At the r²SCAN level, the (100) surface of Y2Sc2InN5 (C2/m) (14.3 Å film) shows a work function of 3.3 eV.

At the HSE06@PBE level, a Mg dopant on a Zn site in zinc(II) oxide (1 in 18) shows a computed widest gap near the Fermi level of 2.702 eV and a computed gap between filled and empty levels of 2.702 eV. In the lab, undoped ZnO (P63mc) shows a band gap of 3.35 eV (300 K).

According to GGA-PBE, Zr5Be (R32) has a volume of 21 Å³ per atom.

According to GGA-PBEsol, a neutral Si-site vacancy (next to 1 Mo, 5 Si and 4 W) in orthorhombic W₂MoSi₆ (#69) (27-atom cell, from the pure elements) has a defect formation energy of 3.1 eV.

According to GGA-PBE, the monoclinic barium disulfide(010) surface (#15) (9.6 Å film) has a mean distance to the nearest neighbour of 2.446 Å, a distance between the film's outermost nuclei of 7.487 Å and a shortest distance between two atoms of 2.097 Å.

At the SevenNet-0 (machine-learned potential) level, rhombohedral InScZnO₄ (#160) shows an elastic constant C44 of 46.57 GPa.

At the GGA-PBEsol level, a neutral Zr-site vacancy (4-fold site) in tetragonal HfZr₂TiO₈ (#82) (24-atom cell) shows a mean outward shift of the defect site's first shell of neighbours of 0.438 Å and a largest shift of a host atom of 1.254 Å.

At the r²SCAN level, the zinc blende Si₀.₅Ge₀.₅(110) surface (11.8 Å film, hydrogen-capped) shows an electron affinity of 3.4 eV.

According to GGA-PBEsol, the rhombohedral silver cobaltite(112̄0) surface (#166) (5.7 Å film) has a surface energy of 1.5 J/m².

At the LDA+U level, an atomically thin sheet of monoclinic ZrTiN₂Cl₂ (#10) (2 layers) (remark: doubtful: it includes the strain energy of another functional's geometry) shows a cleavage energy of 0.1 J/m².

At the GGA-PBE level, the t-zirconium oxide(100) surface (3.6 Å film) (remark: doubtful: it includes the strain energy of another functional's geometry) shows a surface energy of 0.8 J/m². Experimentally, ZrO2 (tetragonal, P42/nmc) has a mean surface energy of 0.9 J/m² (nanostructure, surface enthalpy, nanocrystalline samples, area from XRD crystallite size, oxide melt solution calorimetry).

According to r²SCAN, the (110) surface of Heusler TiRu2Al (Fm-3m) (6.4 Å film) has a density of states within about 0.2 eV of the Fermi level of 0.595 states/eV per atom.

At the PET-OMat-S (machine-learned potential) level, an Al dopant on a Zn site in rhombohedral MgZnSn₂O₆ (#146) (1 in 4) shows a substitution energy of -2.7 eV.

According to GGA-PBE, the (100) surface of MnP-type WP (Pnma) (11.5 Å film) has a mean distance to the nearest neighbour of 2.461 Å, a distance between the film's outermost nuclei of 10.37 Å and a shortest distance between two atoms of 2.426 Å.

At the GGA-PBEsol level, ZnCdIn4S8 (F-43m) shows a mean electron mass of 0.12 electron masses.

At the GGA-PBEsol level, ruthenium metal shows a density of states within about 0.2 eV of the Fermi level of 0.768 states/eV per atom and a mean Fermi velocity of 6.998 10⁵ m/s.